compound	symmetry	theory	result
Ca3Rh2Zn3	Cmcm	DFT-r2SCAN	states at the Fermi level per eV per atom of its element (Ca 3d) 0.36; states at the Fermi level per eV per atom of its element (Rh 4d) 0.43; states at the Fermi level per eV per atom of its element (Zn 3d) 0.009
Bi2Na3Se6U	C2/m	r2SCAN+rVV10	energy above hull 17 meV/atom; cohesive energy 3.65 eV/atom; density 6.23 g/cm³; formation energy with spin-orbit coupling -1.036 eV/atom
BaSb3Zn3	P63/m	r2SCAN+rVV10	quadrupole coupling size (Zn) 6.96 MHz; highest NQR line (Zn) 2.00 MHz; field gradient Vzz (Sb) 10.1 ×10²¹ V/m²; field gradient's asymmetry (Sb) 0.31; quadrupole coupling size (Sb) 132 MHz; highest NQR line (Sb) 38.9 MHz
In2LaSr	P21/m	DFT-r2SCAN	calculated band gap 0.00 eV
Mn4Rh4Pt5	I4/m	DFT-r2SCAN	states at the Fermi level per eV per atom of its element (Mn 3d) 0.33; states at the Fermi level per eV per atom of its element (Rh 4d) 1.34; states at the Fermi level per eV per atom of its element (Pt 5d) 0.62
Mg7Pd2Ag	P3m1	DFT-r2SCAN	plasma frequency 6.15 eV; rms Fermi velocity 8.79 ×10⁵ m/s; resistivity times mean free path 12.1 ×10⁻¹⁶ Ω m²; lowest plasma frequency 5.54 eV; highest plasma frequency 6.43 eV; resistivity times mean free path along best axis 11.3 ×10⁻¹⁶ Ω m²
TeS	P1	r2SCAN+rVV10	mean electron mass 0.58 electron masses
Bi2KRbS4	C2	r2SCAN+rVV10 shifted to the HSE06 gap	calculated onset above band gap 0.19 eV; onset of direct absorption at 10 per μm 3.10 eV; direct absorption at 589 nm 0.00 per μm; efficiency of an ideal solar cell 0.5 μm thick by direct absorption 12.4 %
TiCo3Ir2Al2	P-4m2	DFT-r2SCAN	mean Bader charge (Ti) 1.51 e; mean Bader charge (Co) -0.16 e; mean Bader charge (Ir) -2.56 e; mean Bader charge (Al) 2.05 e
Li4Re3O8	R-3m	DFT-r2SCAN	electrons per atom (filled shells, Re 5d) 4.7; band centre from the valence band top (filled shells, Re 5d) -4.90 eV; electrons per atom (filled shells, O 2p) 5.0; band centre from the valence band top (filled shells, O 2p) -5.42 eV
BaIn4La	F-43m	DFT-r2SCAN	unscreened plasma energy of free electrons 3.90 eV; lowest plasmon 10.98 eV; plasmonic quality −ε1/ε2 at 633 nm 0.06; sunlight absorbed by an opaque piece 37 %; daylight through a 10 nm film 20 %; mean interband ε2 from 800 to 2500 nm 47
Au4Ca3Zn2	C2/m	DFT-r2SCAN	field gradient Vzz (Zn) 4.69 ×10²¹ V/m²; field gradient's asymmetry (Zn) 0.12; quadrupole coupling size (Zn) 13.8 MHz; highest NQR line (Zn) 4.14 MHz